Calculated properties

L21 VFe<sub>2</sub>Al ((001) plane strained biaxially by -1%) was studied in DFT (LDA), where its softest optical mode frequency at q = 0 (negative if unstable) equals 244.0 cm-1.
Within MACE-MPA-0 (machine-learned potential), HfNbC<sub>2</sub> (No. 123) is found to have a softest optical mode frequency at q = 0 (negative if unstable) of 158.2 cm-1.
Within SevenNet-0 (machine-learned potential), Sn<sub>2</sub>PbSi<sub>5</sub> (No. 35) (remark: doubtful: it relaxed to a cell whose proportions differ from the given one's by over 8%) is found to have a softest optical mode frequency at q = 0 (negative if unstable) of 45.95 cm-1.
Within SevenNet-l3i5 (machine-learned potential), Mg2Cu2Ga3 (C2/m) is found to have a softest optical mode frequency at q = 0 (negative if unstable) of 58.88 cm-1.
GdMnRuSn2 (I-4m2) was studied in PET-OMat-S (machine-learned potential), where its softest optical mode frequency at q = 0 (negative if unstable) equals 31.32 cm-1.
Within DFT-PBEsol, BaPbTaNbO6 (F-43m) is found to have a softest optical mode frequency at q = 0 (negative if unstable) of 42.10 cm-1.
HfZr<sub>4</sub>C<sub>4</sub>N (No. 139) was studied in SevenNet-l3i5 (machine-learned potential), where its softest optical mode frequency at q = 0 (negative if unstable) equals 91.88 cm-1.
Within DFT-PBEsol, AgVF<sub>6</sub> (No. 148) is found to have a softest optical mode frequency at q = 0 (negative if unstable) of 79.22 cm-1.